Formula	Symmetry	Case	Theory	C nearest-neighbour distance in bulk [Å]	Lowdin charge of C, bulk [e]
hexagonal Ti	P63/mmc	C interstitial at the 1/3⟨11-20⟩{1-100} edge dislocation, slip vector 1/3⟨11-20⟩, slip plane (1-100), dislocation line parallel to [0001], linear defect density 1 per 9.2 Å	DFT-PBEsol	2.07	-0.88